Within PBE, the (110) C15 Laves phase CeRh2 surface (alternate slab termination) is found to have a surface formation energy of 1.6 J m⁻².

Within r²SCAN, the (001) N2PdTh2 surface (space group I4/mmm) is found to have a surface formation energy of 0.9 J m⁻².

the (001) RuSbV surface (space group I4mm) was studied in r2SCAN+rVV10, where its surface formation energy equals 0.2 J m⁻².

the (111) AgPt7 surface (space group Fm-3m) was studied in PBE, where its surface formation energy equals 1.4 J m⁻².

the (031) Pt2Mo-type MoNi2 surface (NSP calculation) was studied in r²SCAN, where its surface formation energy equals 2.8 J m⁻².

the (010) CaGe3Th surface (space group Cmcm) was studied in r²SCAN, where its surface formation energy equals 0.5 J m⁻².

Within r2SCAN+rVV10, the (10-10) I4MgPb surface (space group P-3m1) is found to have a surface formation energy of 0.2 J m⁻².

Within r2SCAN+rVV10, the (110) surface of YbPtBi (space group F-43m) is found to have a surface formation energy of 1.1 J m⁻².